DFT results

1. P at the bcc Mo Σ5 (310)[001] symmetric tilt GB, one segregated atom for every 0.78 nm² of boundary: DFT-r2SCAN (remark: this method missed its lab check) segregation energy from a substitutional site in bulk Mo (negative if bound) (most stable site) -1.62 eV
2. Al at the coincidence interface of Mo(110) with Ti-terminated TiN(111), one solute atom per 0.98 nm², matched at 14:13 surface cells, rotated by 0.8°, TiN strained by 0.2% and -2.7%: DFT-r2SCAN (remark: not checked against measurements; an idealized interface, with no sites tried inside the TiN) segregation energy from a substitutional site in bulk Mo (negative if bound) (most stable site) -0.13 eV